DFT results

1. Ni14GeSb (space group P4/mmm): r2SCAN meta-GGA principal EFG component Vzz at the Ge site 0.53 ×10²¹ V/m², Ge quadrupolar asymmetry parameter ηQ 0.00, absolute value of eQV_zz/h at the germanium nucleus 2.53 MHz, highest NQR transition frequency for Ge 0.422 MHz, principal EFG component Vzz at the Sb site 3.99 ×10²¹ V/m², Sb quadrupolar asymmetry parameter ηQ 0.00
2. TbNiC2 (space group Amm2): r2SCAN meta-GGA ρ × λ (worst axis) 54.6 ×10⁻¹⁶ Ω m²
3. Sc2AlSi2 (space group C2/m): r2SCAN meta-GGA avg. Bader charge (Sc) 1.44 e, avg. Bader charge (Al) 1.20 e, avg. Bader charge (Si) -2.04 e
4. Ni5ZnGa4 (space group P4/mmm): r2SCAN meta-GGA average QTAIM atomic volume of Ni 12.0 Å3, average QTAIM atomic volume of Zn 11.4 Å3, average QTAIM atomic volume of Ga 11.7 Å3
5. ZrIn2 (space group I41/amd): r2SCAN meta-GGA occupation n_4d per Zr atom 3.2, DOS-weighted average of E − EF over occupied Zr 4d states -1.97 eV, occupation n_5s per In atom 1.0, DOS-weighted average of E − EF over occupied In 5s states -6.11 eV, occupation n_5p per In atom 2.1, DOS-weighted average of E − EF over occupied In 5p states -3.42 eV
6. Ti2Ni2GaSb (space group I-42d): r2SCAN meta-GGA cell volume per atom 16.1 Å³ per atom
7. Mg5Zn2In (space group I4/mcm): r2SCAN meta-GGA Fermi-level density of states 0.38 per eV per atom
8. Ir3PtGa4 (space group P4/mmm): r2SCAN meta-GGA unscreened intraband plasma energy 6.06 eV, minimum Drude plasma frequency over polarization directions 5.73 eV, energy of the lowest plasmon mode 20.48 eV, −ε1/ε2 at 633 nm 0.20, fraction of incident sunlight absorbed by an opaque specimen 40 %, fraction of daylight transmitted by a 10-nm-thick film 35 %
9. Ru2TaIn (space group Fm-3m): r2SCAN meta-GGA closest Ru–In contact distance 2.74 Å, closest Ru–Ta contact distance 2.74 Å
10. ordered K0.5Li0.5BiF4 (space group P-1): r2SCAN meta-GGA electron effective mass m* 0.64 m_0
11. BaIn3Bi (space group I4mm): r2SCAN+rVV10 reflectivity for light of wavelength 450 nm 59 %, reflectivity for light of wavelength 550 nm 59 %, reflectivity for light of wavelength 633 nm 61 %, reflectivity for light of wavelength 650 nm 60 %
12. C10H16Ag2I4N4 (space group P-1): r2SCAN+rVV10 conduction-band effective mass 4° off the bc-plane normal 1.2 m_0, me* at 7° from [011] 3.1 m_0, me* at 22° from [01−1] 6.3 m_0
13. Y8Sb3Te4 (space group C2/m): r2SCAN+rVV10 Y 4d contribution to N(EF) in states per eV per Y atom 0.71, Sb 5s contribution to N(EF) in states per eV per Sb atom 0.004, Sb 5p contribution to N(EF) in states per eV per Sb atom 0.094, Te 5s contribution to N(EF) in states per eV per Te atom 0.004, Te 5p contribution to N(EF) in states per eV per Te atom 0.067
14. diindium trisulfide (space group Imm2): r2SCAN+rVV10 electron effective mass m* 0.22 m_0
15. YHfGa6 (space group P4/mmm): r2SCAN meta-GGA principal EFG component Vzz at the Y site 2.86 ×10²¹ V/m², Y quadrupolar asymmetry parameter ηQ 0.00, principal EFG component Vzz at the Hf site -7.61 ×10²¹ V/m², Hf quadrupolar asymmetry parameter ηQ 0.00, absolute value of eQV_zz/h at the hafnium nucleus 620 MHz, highest NQR transition frequency for Hf 133 MHz
16. Ti2AlB2 (space group Cmmm): r2SCAN meta-GGA absorptive part of the interband relative permittivity at 3 eV 19, absorptive part of the interband relative permittivity at 5 eV 8.6
17. K2TlScBr6 (space group R3): r2SCAN+rVV10 shifted to the HSE06 gap long-wavelength refractive index 1.84, ε∞ 3.37, refractive index at 589 nm 1.90, optical anisotropy Δn in the long-wavelength limit 0.017, optical birefringence at 589 nm 0.018, Abbe number Vd 19
18. Rb2BaU2O7 (space group I4/mmm): r2SCAN+U effective mass of conduction electrons within the a–b plane 2.8 m_0
19. K3Y2US6 (space group C2/m): r2SCAN+rVV10 hole eff. mass (b direction) 8.1 m_0, hole eff. mass (a direction) 8.1 m_0
20. GdAgTl (space group P-6m2): r2SCAN meta-GGA net magnetization 1.21 T, spin polarization at EF 44 %
21. Zr3O2 (space group R-3c): r2SCAN meta-GGA occupation n_4d per Zr atom 2.8, DOS-weighted average of E − EF over occupied Zr 4d states -2.58 eV, occupation n_2p per O atom 4.8, DOS-weighted average of E − EF over occupied O 2p states -7.17 eV
22. Ca4Se3Cl2 (space group C2/m): r2SCAN+rVV10 cell volume per atom 27.6 Å³ per atom
23. Ag5ZnGa (space group P4/mmm): r2SCAN meta-GGA free-carrier plasma frequency 7.79 eV, vF,rms 11.0 ×10⁵ m/s, figure of merit ρ0λ 9.44 ×10⁻¹⁶ Ω m², ωp,min 7.39 eV, max. plasma freq. 7.98 eV, ρ0λ along the best axis 8.86 ×10⁻¹⁶ Ω m²
24. La2SeF4 (space group R-3m): r2SCAN meta-GGA effective mass of conduction electrons within the a–b plane 3.9 m_0, electron effective mass along the c axis 13 m_0